Computed values

Sn3CuCo (P6_3mc); r2SCAN; DOS within ~0.4 eV of E_F: 0.401 states/eV per atom; mixing enthalpy with respect to P63/mmc Cu2Sn3 and P63/mmc Co2Sn3: -31.05 meV per atom
Cu3SbS4 (Pmn21), P substituting for S (site 2 of 3), 1 in 16; r2SCAN+SOC; DOS within ~0.4 eV of E_F: 0.283 states/eV per atom